Simulation summary

compound  system  theory  remark  smallest bond length between O of the adsorbate and Ru of the surface [Å]  adsorbate C–H bond length [Å]  adsorbate C–O bond length [Å]
CH3O on Ru(10-15) with 2.2 TMM nm⁻² preadsorbed  1.35 nm² cell, tmm: trimethylenemethane  rev-vdW-DF2  the layer rearranges into a lower form than its reference; the search may have missed a lower arrangement of the layer  2.07  1.10  1.43